Computed values

## AlTiNi2 [#225]
r²SCAN+rVV10 results
cohesive energy: 5.25 eV per atom

## 1:2 ordered perovskite Ta2MgBa3O9
r2SCAN results
cohesive energy: 6.58 eV per atom